DFT results

| Crystal | Symmetry | Case | Theory | Remark | Result |
|---|---|---|---|---|---|
| Be2 Cd1 S2 Se1 | No. 44 | - | DFT (r2SCAN) | - | cell volume per atom 18.3 A^3/atom |
| NaBiS2 | R-3m | - | BLYP | - | cell volume per atom 25.8 A^3/atom |
| AgCuHgGeSe4 | I-4 | - | DFT-PBEsol | - | softest optical mode frequency at q = 0 (negative if unstable) 25.14 cm^-1 |
| Cs1 F6 La1 Pb1 | No. 143 | - | TASK | - | reciprocal of the direction-averaged inverse hole effective mass 3.584 m_0 |
| GeSi10C | P3m1 | -1% biaxial strain in the (0001) plane | SOGGA | - | softest optical mode frequency at q = 0 (negative if unstable) 60.25 cm^-1 |
| N2 Sb2 Se1 Te1 | No. 2 | - | HSE06+D3(BJ) | doubtful: the cell isn't fully relaxed | electron band mass 0.66 m_0 |
| F6 Mo1 V1 | No. 148 | +1.5% uniaxial deformation along [11-20] | HISS | - | computed VBM–CBM gap 3.76 eV |
| Ge3 Pb1 Ti8 | No. 44 | - | DFT (r2SCAN) | - | softest optical mode frequency at q = 0 (negative if unstable) 94.06 cm^-1 |